First-principles data

PdCo2Ni (P21/m, No. 11) / PBEsol / density of electronic states g(E) within roughly 0.2 eV on either side of the Fermi level 0.972 states/eV per atom / spin polarization ratio near the Fermi energy -68.20 % / largest local spin magnetic moment μ_spin 1.746 μB
1T-TiSe2 (P-3m1) / LDA / density of electronic states g(E) within roughly 0.2 eV on either side of the Fermi level 0.311 states/eV per atom / avg. Fermi velocity v_F 4.199 10⁵ m/s
YLaCo2Si2 (P4mm, No. 99), under 6 GPa pressure / PBEsol / density of electronic states g(E) within roughly 0.2 eV on either side of the Fermi level 0.762 states/eV per atom
CdSnSeTe (R3m, No. 160) / r2SCAN (remark: doubtful) / density of electronic states g(E) within roughly 0.2 eV on either side of the Fermi level 0.086 states/eV per atom
Ni2Y (Fd-3m) / PBEsol / density of electronic states g(E) within roughly 0.2 eV on either side of the Fermi level 0.493 states/eV per atom
WNbS3Se, two-dimensional crystal, uniaxially strained in-plane by -0.75%, normal to a shortest lattice vector / PBE / density of electronic states g(E) within roughly 0.2 eV on either side of the Fermi level 0.524 states/eV per atom / elastic strain energy 0.774 meV atom⁻¹ / 2D uniaxial stress σ (positive in tension) -0.820 N/m
Mn6O (P-31m, No. 162), +1.5% [0001] uniaxial strain, lateral dimensions fixed / r2SCAN / density of electronic states g(E) within roughly 0.2 eV on either side of the Fermi level 1.067 states/eV per atom / elastic strain energy 3.387 meV atom⁻¹ / axial stress under uniaxial loading (tensile positive) 7.060 GPa
4H-elemental silver (P63/mmc, No. 194), -0.75% [1-100] uniaxial strain / r2SCAN / density of electronic states g(E) within roughly 0.2 eV on either side of the Fermi level 0.260 states/eV per atom / avg. Fermi velocity v_F 14.28 10⁵ m/s
W3Ti2Si4 (C2/m) / PBEsol / density of electronic states g(E) within roughly 0.2 eV on either side of the Fermi level 0.545 states/eV per atom
RuIr (P-6m2, No. 187) / AM05 / density of electronic states g(E) within roughly 0.2 eV on either side of the Fermi level 0.954 states/eV per atom / avg. Fermi velocity v_F 5.129 10⁵ m/s
RuCoNi (P21/m, No. 11), +1% (100) biaxial strain / PBEsol / density of electronic states g(E) within roughly 0.2 eV on either side of the Fermi level 1.443 states/eV per atom / spin polarization ratio near the Fermi energy -16.63 % / largest local spin magnetic moment μ_spin 1.125 μB / elastic strain energy 3.383 meV atom⁻¹ / average in-plane normal stress (+ tensile, − compressive) 4.705 GPa
Zr2InS3 (P-3m1, No. 164) / PBEsol / density of electronic states g(E) within roughly 0.2 eV on either side of the Fermi level 0.479 states/eV per atom
ordered Cd0.5Hg0.5O (P4/mmm, No. 123) / LDA / density of electronic states g(E) within roughly 0.2 eV on either side of the Fermi level 0.180 states/eV per atom / avg. Fermi velocity v_F 3.582 10⁵ m/s
Ni3CoB4 (Pm, No. 6) / PBE / density of electronic states g(E) within roughly 0.2 eV on either side of the Fermi level 0.529 states/eV per atom
simple cubic elemental bismuth (Pm-3m, No. 221) / PBEsol+D3(BJ) / density of electronic states g(E) within roughly 0.2 eV on either side of the Fermi level 0.527 states/eV per atom / avg. Fermi velocity v_F 17.53 10⁵ m/s
BaZn2 (Imma, No. 74) / LDA / density of electronic states g(E) within roughly 0.2 eV on either side of the Fermi level 0.680 states/eV per atom